the sublimation Mn2(C4H14NSi2)4(s) → Mn2(C4H14NSi2)4(g) (C4H14NSi2 has SMILES C[SiH](C)[N-][SiH](C)C), molecular crystal, space group P-1, 1 formula unit per primitive cell; rev-vdW-DF2 (remark: this method missed its lab check on differences between like compounds; probably too high, as the crystal has no thermal expansion or disorder; the crystal's bond lengths may be wrong, to judge by measurements; a very soft mode may overstate the entropy and pressure); Δ_subS at 298 K and 1 bar: 296 J/(mol K)